Simulation summary

LaAuAl<sub>4</sub>Ge<sub>2</sub> (R-3m) was studied in r2SCAN, where its shear modulus G equals 52 GPa and its modulus of elasticity equals 130 GPa.

Within r²SCAN+U, AlV(BO<sub>3</sub>)<sub>2</sub> (R-3) is found to have a shear modulus G of 123 GPa and a modulus of elasticity of 310 GPa.